First-principles data

Al₂CS in P-4m2, conduction-band electrons by HSE06 + spin-orbit coupling => Seebeck coefficient at 900 K (doping 1e+18 per cm³) -468 μV/K, Seebeck coefficient at 900 K (doping 1e+19 per cm³) -274 μV/K, Seebeck coefficient at 900 K (doping 1e+20 per cm³) -108 μV/K
Nd₂O₂Se in P-3m1, p-type conduction by r2SCAN + spin-orbit coupling => Seebeck coefficient at 600 K (doping 1e+18 per cm³) 591 μV/K, Seebeck coefficient at 600 K (doping 1e+19 per cm³) 394 μV/K, Seebeck coefficient at 600 K (doping 1e+20 per cm³) 208 μV/K, Seebeck coefficient at 600 K (doping 1e+21 per cm³) 78 μV/K
K₂ZnBr₄ in P2₁ by r2SCAN and r2SCAN+rVV10 (remark: signs depend on the cell's orientation) => Pockels coefficient (r61) -0.12 pm/V, Pockels coefficient (r41) 0.04 pm/V
ErB₂C₂ in P4/mbm, conduction-band electrons by HSE06 => Seebeck coefficient at 900 K (doping 1e+18 per cm³) -12 μV/K, Seebeck coefficient at 900 K (doping 1e+19 per cm³) -12 μV/K, Seebeck coefficient at 900 K (doping 1e+20 per cm³) -12 μV/K, Seebeck coefficient at 900 K (doping 1e+21 per cm³) -11 μV/K
Na₂Te₂O₇ in Imma by HSE06 => electronic permittivity 3.36, refractive index 1.83, birefringence 0.064, reflectance below the gap 0.086, electronic polarisability 14.4 Å³ per formula unit
BaAu2SiSe3S in P1, electrons by r2SCAN + spin-orbit coupling => highest power factor over relaxation time (300 K) 2.9 ×10¹⁰ W/(m K² s), highest power factor over relaxation time (600 K) 10 ×10¹⁰ W/(m K² s), highest power factor over relaxation time (900 K) 20 ×10¹⁰ W/(m K² s)
AgAuAl2O4 in P-6m2 by r2SCAN + spin-orbit coupling (remark: The undoped crystal's own electrons and holes change the coefficient by 10 μV/K or more up to 10¹⁸ per cm³ at 600 K and up to 10¹⁹ at 900 K, and the second set's often at heavier doping and lower temperature too. Those values hang on the gap, and on giving electrons and holes the same relaxation time. r2SCAN usually makes a gap too narrow. HSE06 gives these bands a gap of 1.36 eV) => undoped Seebeck coefficient with scattering by density of states (600 K) -484 μV/K, undoped Seebeck coefficient with scattering by density of states (900 K) -327 μV/K
CaZn₇O₈ in P3m1, p-type conduction by HSE06 + spin-orbit coupling => Seebeck coefficient at 600 K (doping 1e+18 per cm³) 777 μV/K, Seebeck coefficient at 600 K (doping 1e+19 per cm³) 579 μV/K, Seebeck coefficient at 600 K (doping 1e+20 per cm³) 382 μV/K, Seebeck coefficient at 600 K (doping 1e+21 per cm³) 192 μV/K
MgSi(BO₃)₂ in R-3, absolute temperature 600 K by r2SCAN => median free path (heat carriers) 13 nm, median speed (heat carriers) 5.6 km/s, median lifetime (heat carriers) 2.3 ps
Tb(SeO₃)Cl in Pnma by r2SCAN => volume 19 Å³ per atom
Ca₄BiNTe in Cmcm by HSE06 + spin-orbit coupling => undoped carriers of each sign (600 K) 3.1e+15 per cm³, undoped carriers of each sign (900 K) 1.1e+17 per cm³
CuAlSnSe₄ in I-4, p-type conduction by HSE06 + spin-orbit coupling => Seebeck coefficient at 600 K (doping 1e+18 per cm³) 644 μV/K, Seebeck coefficient at 600 K (doping 1e+19 per cm³) 448 μV/K, Seebeck coefficient at 600 K (doping 1e+20 per cm³) 263 μV/K, Seebeck coefficient at 600 K (doping 1e+21 per cm³) 121 μV/K